r²SCAN predicts that cubic ZrRhCuAl (space group F4̄3m, cubic) has a C_abs/V of a small sphere in water (400–700 nm) of 12 μm²/μm³ and a C_abs/V of a small sphere in water (700–1350 nm) of 6.8 μm²/μm³.
r²SCAN gives orthorhombic Ca₂CuAu₃ (space group Fmmm, orthorhombic) a C_abs/V of a small sphere in water (400–700 nm) of 23 μm²/μm³ and a C_abs/V of a small sphere in water (700–1350 nm) of 12 μm²/μm³.
r²SCAN+rVV10 predicts that monoclinic PdSnTe₄ (space group P2/m, monoclinic) has a C_abs/V of a small sphere in water (400–700 nm) of 18 μm²/μm³ and a C_abs/V of a small sphere in water (700–1350 nm) of 2.7 μm²/μm³.
r²SCAN predicts that cubic PdAuSi (space group F4̄3m, cubic) has a C_abs/V of a small sphere in water (400–700 nm) of 42 μm²/μm³ and a C_abs/V of a small sphere in water (700–1350 nm) of 0.80 μm²/μm³.
r²SCAN predicts that tetragonal Y₂Ir₃ZnSi₄ (space group P4̄m2, tetragonal) has a C_abs/V of a small sphere in water (400–700 nm) of 23 μm²/μm³ and a C_abs/V of a small sphere in water (700–1350 nm) of 5.5 μm²/μm³.
r²SCAN predicts that tetragonal La₅AgAu₄ (space group P4/mmm, tetragonal) has a C_abs/V of a small sphere in water (400–700 nm) of 33 μm²/μm³ and a C_abs/V of a small sphere in water (700–1350 nm) of 7.2 μm²/μm³.
r²SCAN gives cubic SrLaMg₂ (space group Fm3̄m, cubic) a C_abs/V of a small sphere in water (400–700 nm) of 32 μm²/μm³ and a C_abs/V of a small sphere in water (700–1350 nm) of 7.0 μm²/μm³.
r²SCAN predicts that SrNi4P3 (space group P4/mmm) has a C_abs/V of a small sphere in water (400–700 nm) of 31 μm²/μm³ and a C_abs/V of a small sphere in water (700–1350 nm) of 6.4 μm²/μm³.
r²SCAN gives NbVMo4 (space group P4/mmm) a C_abs/V of a small sphere in water (400–700 nm) of 10 μm²/μm³ and a C_abs/V of a small sphere in water (700–1350 nm) of 3.8 μm²/μm³.
r²SCAN gives NbPd2Au (space group Pmmn) a C_abs/V of a small sphere in water (400–700 nm) of 10 μm²/μm³ and a C_abs/V of a small sphere in water (700–1350 nm) of 3.0 μm²/μm³.
r²SCAN predicts that hexagonal La₂GaAl₂Si (space group P6̄m2, hexagonal) has a C_abs/V of a small sphere in water (400–700 nm) of 15 μm²/μm³ and a C_abs/V of a small sphere in water (700–1350 nm) of 4.6 μm²/μm³.
r²SCAN predicts that C15 ScCo₂ has a C_abs/V of a small sphere in water (400–700 nm) of 14 μm²/μm³ and a C_abs/V of a small sphere in water (700–1350 nm) of 3.5 μm²/μm³.